With r2SCAN, we obtain for Zn at the Σ5 (310)[001] symmetric tilt grain boundary in fcc Al (substituting for Al, 0.99 solute atoms per nm²) a closest Zn-Al approach of 2.51 Å and a normal expansion relative to the clean grain boundary of -0.02 Å.